With HSE06 on r²SCAN geometries, we obtain for a Zn atom (bonded to 4 O; to 5 O without the defect; 2.58 Å from the defect) at an O vacancy holding one H (charge +1; as H on metal; the missing O was bonded to 1 Ga and 3 Zn; nearest metals Ga at 1.7 Å, Zn at 2.0 Å, Zn at 2.1 Å, Zn at 2.6 Å and Zn at 3.4 Å) in amorphous In-Ga-Zn-O (In:Ga:Zn = 1:3:6) (remark: such values missed their lab check; a learned potential made the glass) a ⁶⁷Zn quadrupole coupling C_Q (eQV_zz/h) of 13.7 MHz.
With r²SCAN, we obtain for a Zn atom (bonded to 4 O at 1.94 to 1.98 Å) in a-InZnO (In:Zn = 1:3) (quenched sample no. 6, free of defects) (remark: such values missed their lab check; a learned potential made the glass) a ⁶⁷Zn quadrupole coupling C_Q (eQV_zz/h) of 16.9 MHz and an electric field gradient asymmetry parameter of 0.70.
With r²SCAN, we obtain for a Zn atom (bonded to 4 O at 1.96 to 2.06 Å) in a-InZnO (In:Zn = 1:2) (quenched sample no. 3, free of defects) (remark: such values missed their lab check; a learned potential made the glass; the sign means little, as η is near 1) a ⁶⁷Zn quadrupole coupling C_Q (eQV_zz/h) of 11.6 MHz and an electric field gradient asymmetry parameter of 0.93.
Calculations on a Zn atom (bonded to 4 O at 1.88 to 2.19 Å) in amorphous In-Ga-Zn-O (In:Ga:Zn = 2:3:1) (quenched sample no. 4, free of defects) with r²SCAN (remark: such values missed their lab check; a learned potential made the glass) yield a ⁶⁷Zn quadrupole coupling C_Q (eQV_zz/h) of 33.8 MHz and an electric field gradient asymmetry parameter of 0.84.
Calculations on a Zn atom (bonded to 4 O; 2.57 Å from the defect) at an O vacancy holding two H (charge +2; as one H on metal and a hydroxyl; the missing O was bonded to 2 In, 1 Ga and 1 Zn; nearest metals In at 2.2 Å, Zn at 2.2 Å, In at 2.3 Å, Ga at 2.3 Å and In at 3.4 Å) in amorphous In-Ga-Zn-O (In:Ga:Zn = 5:1:3) with r²SCAN (remark: such values missed their lab check; a learned potential made the glass) yield a ⁶⁷Zn quadrupole coupling C_Q (eQV_zz/h) of -13.9 MHz and an electric field gradient asymmetry parameter of 0.69.
Calculations on a Zn atom (bonded to 5 O at 1.90 to 2.48 Å) in amorphous In-Zn oxide (In:Zn = 2:1) (defect-free, quenched sample 4) with r²SCAN (remark: such values missed their lab check; a learned potential made the glass) yield a ⁶⁷Zn quadrupole coupling C_Q (eQV_zz/h) of 46.3 MHz and an electric field gradient asymmetry parameter of 0.61.
Calculations on a Zn atom (bonded to 5 O at 1.95 to 2.18 Å) in amorphous In-Ga-Zn-O (In:Ga:Zn = 2:1:3) (quenched sample no. 5, free of defects) with HSE06 on r²SCAN geometries (remark: such values missed their lab check; a learned potential made the glass) yield a ⁶⁷Zn quadrupole coupling C_Q (eQV_zz/h) of -27.5 MHz.
With HSE06 on r²SCAN geometries, we obtain for a Zn atom (bonded to 4 O; 3.22 Å from the defect) at an O vacancy holding one H (charge +1; as H on metal; the missing O was bonded to 1 Ga and 2 Zn; nearest metals Zn at 1.7 Å, Zn at 1.9 Å, Ga at 2.4 Å, Zn at 2.8 Å and Zn at 2.8 Å) in amorphous Ga-Zn oxide (Ga:Zn = 1:5) (remark: such values missed their lab check; a learned potential made the glass) a ⁶⁷Zn quadrupole coupling C_Q (eQV_zz/h) of -8.2 MHz.
With r²SCAN, we obtain for a Zn atom (bonded to 4 O at 1.90 to 2.16 Å) in a-InZnO (In:Zn = 1:5) (quenched sample no. 3, free of defects) (remark: such values missed their lab check; a learned potential made the glass) a ⁶⁷Zn quadrupole coupling C_Q (eQV_zz/h) of 25.8 MHz and an electric field gradient asymmetry parameter of 0.68.
Calculations on a Zn atom (bonded to 4 O; to 3 O without the defect; 2.74 Å from the defect) at interstitial H (charge -1; as a hydroxyl; nearest metals Ga at 2.4 Å, Zn at 2.5 Å, Zn at 2.5 Å, Zn at 2.7 Å and Zn at 2.7 Å) in amorphous Ga-Zn oxide (Ga:Zn = 1:2) with r²SCAN (remark: such values missed their lab check; a learned potential made the glass; metals trap two of the electrons, and in HSE06 such forms are almost never as stable as charge +1; includes a lasting rearrangement of the glass) yield a ⁶⁷Zn quadrupole coupling C_Q (eQV_zz/h) of 30.7 MHz and an electric field gradient asymmetry parameter of 0.61.
Calculations on a Zn atom (bonded to 4 O; 3.83 Å from the defect) at an O vacancy (charge 0; the missing O was bonded to 2 Ga and 1 Zn; nearest metals Ga at 1.5 Å, Ga at 1.7 Å, Ga at 3.5 Å, Ga at 3.6 Å and Zn at 3.6 Å) in a-GaZnO (Ga:Zn = 1:1) with LAK on r²SCAN geometries (remark: such values missed their lab check; a learned potential made the glass; includes a lasting rearrangement of the glass) yield a ⁶⁷Zn quadrupole coupling C_Q (eQV_zz/h) of 18.9 MHz.
Calculations on a Zn atom (bonded to 5 O at 1.93 to 2.37 Å) in amorphous In-Ga-Zn-O (In:Ga:Zn = 3:2:1) (quenched sample no. 6, free of defects) with r²SCAN (remark: such values missed their lab check; a learned potential made the glass) yield a ⁶⁷Zn quadrupole coupling C_Q (eQV_zz/h) of 30.7 MHz and an electric field gradient asymmetry parameter of 0.88.
With LAK on r²SCAN geometries, we obtain for a Zn atom (bonded to 4 O; 2.41 Å from the defect) at an O vacancy with one H 3.4 Å away (charge -1; as H on metal; the missing O was bonded to 3 In and 1 Zn; the metals nearest to the vacant site are Zn at 1.6 Å, In at 1.9 Å, In at 1.9 Å, In at 2.8 Å and In at 3.4 Å) in amorphous In-Zn oxide (In:Zn = 1:1) (remark: such values missed their lab check; a learned potential made the glass; it may ionize in a larger cell; metals trap two of the electrons, and in HSE06 such forms are almost never as stable as charge +1) a ⁶⁷Zn quadrupole coupling C_Q (eQV_zz/h) of -19.3 MHz.
Calculations on a Zn atom (neighbours O at 1.86, 1.99, 2.13 and 2.20 Å; nearest metal Ga at 2.91 Å; 2.14 Å from the defect) at an O vacancy (charge +2; the missing O was bonded to 2 Ga and 1 Zn; nearest metals Zn at 2.1 Å, Ga at 2.4 Å, Zn at 2.9 Å, Ga at 2.9 Å and In at 3.1 Å) in non-crystalline InGaZnO₄ with LAK on r²SCAN geometries (remark: such values missed their lab check; a learned potential made the glass) yield a ⁶⁷Zn quadrupole coupling C_Q (eQV_zz/h) of -38.0 MHz and an electric field gradient asymmetry parameter of 0.73.
With r²SCAN, we obtain for a Zn atom (bonded to 4 O; 3.17 Å from the defect) at an O vacancy (charge +2; the missing O was bonded to 4 In; nearest metals In at 2.0 Å, In at 2.5 Å, In at 2.9 Å, In at 3.0 Å and Zn at 3.2 Å) in a-InZnO (In:Zn = 5:1) (remark: such values missed their lab check; a learned potential made the glass; includes a lasting rearrangement of the glass) a ⁶⁷Zn quadrupole coupling C_Q (eQV_zz/h) of 19.3 MHz and an electric field gradient asymmetry parameter of 0.73.
Calculations on a Zn atom (bonded to 4 O; to 5 O without the defect; 2.21 Å from the defect) at an O vacancy (charge 0; the missing O was bonded to 2 Ga and 1 Zn; nearest metals Ga at 1.5 Å, Ga at 1.6 Å, Zn at 2.2 Å, Zn at 3.6 Å and Zn at 3.6 Å) in amorphous In-Ga-Zn-O (In:Ga:Zn = 1:4:1) with r²SCAN (remark: such values missed their lab check; a learned potential made the glass) yield a ⁶⁷Zn quadrupole coupling C_Q (eQV_zz/h) of 21.1 MHz and an electric field gradient asymmetry parameter of 0.34.
With r²SCAN, we obtain for a Zn atom (bonded to 4 O; 3.91 Å from the defect) at interstitial H (charge -1; as a hydroxyl; nearest metals Zn at 2.4 Å, Ga at 2.6 Å, Zn at 2.6 Å, Ga at 2.7 Å and Zn at 2.8 Å) in amorphous In-Ga-Zn-O (In:Ga:Zn = 1:1:4) (remark: such values missed their lab check; a learned potential made the glass; the structure isn't a minimum in HSE06; it may ionize in a larger cell; metals trap two of the electrons, and in HSE06 such forms are almost never as stable as charge +1; includes a lasting rearrangement of the glass) a ⁶⁷Zn quadrupole coupling C_Q (eQV_zz/h) of 34.4 MHz and an electric field gradient asymmetry parameter of 0.74.